crystal & space group & theory & remark & result \\
\hline
Rb$_2$MoSe$_4$ & Pnma, orthorhombic & r2SCAN+rVV10 & - & atomic volume 33 Å³/atom \\
CoFeF$_5$ & Immm, orthorhombic & r2SCAN+U & - & magnetic moment per atom 0.0 μ_B/atom \\
La$_2$NiSb$_2$ & P6$_3$/mmc, hexagonal & r2SCAN+rVV10 & metallic, and in good metals electrons carry most of the heat & Pugh ratio (K/G) 2.13; longitudinal acoustic velocity 4.20 km/s; shear-wave speed c$_s$ 2.25 km/s; average elastic wave velocity v$_m$ 2.52 km/s; θ$_{Debye}$ 247 K; minimum lattice contribution to the thermal conductivity 0.53 W m-1 K-1 \\
Nb$_6$IrAu & Pm-3, cubic & r²SCAN & - & bare intraband plasma frequency ħω_p 3.07 eV; lowest bulk plasmon energy 15.69 eV; quasi-static Q$_{LSPR}$ (−ε$_1$/ε$_2$) at 633 nm 0.27; fraction of incident sunlight absorbed by an opaque specimen 32 %; luminous transmittance T$_{lum}$ for a 10 nm thin film 12 %; absorptive part ε$_2$ of the interband dielectric function averaged from 800 to 2500 nm 69 \\
CaBi$_2$ScO$_6$ & R3, rhombohedral & r²SCAN & - & 2p-projected electron count per O site in the occupied bands 5.0; VBM-referenced center of mass of the occupied O 2p partial DOS -2.80 eV \\
Ca$_3$MgGa$_3$ & Cmcm, orthorhombic & r²SCAN & - & real part of the dielectric function at 633 nm -11; imaginary part of the dielectric function at 633 nm 15 \\
Rb$_3$U$_2$NpSe$_6$ & C2/m, monoclinic & r2SCAN+rVV10 & - & 5f-projected electron count per Np site in the occupied bands 4.2; VBM-referenced center of mass of the occupied Np 5f partial DOS -1.07 eV; 4p-projected electron count per Se site in the occupied bands 4.7; VBM-referenced center of mass of the occupied Se 4p partial DOS -3.35 eV \\
Cs$_2$NaMoF$_6$ & Fm-3m, cubic & r2SCAN+U & - & average partial charge on cesium by Bader partitioning 0.92 e; average partial charge on sodium by Bader partitioning 0.91 e; average partial charge on molybdenum by Bader partitioning 2.14 e; average partial charge on fluorine by Bader partitioning -0.81 e \\
Sr$_2$Pd$_3$Ga$_4$Sn & P-4m2, tetragonal & r²SCAN & metallic, and in good metals electrons carry most of the heat & Pugh ratio (K/G) 3.40; longitudinal acoustic velocity 3.93 km/s; shear-wave speed c$_s$ 1.80 km/s; average elastic wave velocity v$_m$ 2.03 km/s; θ$_{Debye}$ 220 K; minimum lattice contribution to the thermal conductivity 0.55 W m-1 K-1 \\
Li$_2$MnPoO$_6$ & Pnn2, orthorhombic & HSE & - & calculated smallest direct band-gap energy E$_g$,dir 2.86 eV; calculated band gap with SOC 2.77 eV \\
TaMn$_4$Pt$_{15}$ & P4/mmm, tetragonal & r²SCAN & - & formation energy from the elements -0.6 eV per atom \\
Y$_2$Mg$_3$Ag$_9$ & C222, orthorhombic & r²SCAN & - & real part of the dielectric function at 633 nm -14; imaginary part of the dielectric function at 633 nm 10 \\
NiCO$_4$ & P2$_1$, monoclinic & r2SCAN+U & - & elastic stiffness constant C$_{46}$ -1.3 GPa \\
Cs$_4$N$_2$Br$_3$ & C2/c, monoclinic & r2SCAN+rVV10 & - & fully spin-polarised energy range at the top of the valence band 3.92 eV; energy separation between the spin-up and spin-down conduction band minima 0.04 eV \\
La3BiO4Cl4 & Amm2 & r²SCAN & - & c-axis hole effective mass 1.6 mₑ; m*$_h$,a 1.8 mₑ; hole effective mass along [010] 3.5 mₑ \\
PrBi$_2$O$_4$Cl & P4/mmm, tetragonal & r²SCAN & - & CBM effective mass 0.31 mₑ \\